DFT results

Formula & Symmetry & System & Functional & Density of states within about 0.4 eV of the Fermi energy [states/eV per atom] \\
\hline
intermetallic Sc$_{2}$CoAl$_{8}$ & P4/mmm & neutral C interstitial ($\mathrm{C_{i}}$), 33-atom cell & HSE06 & 0.241 \\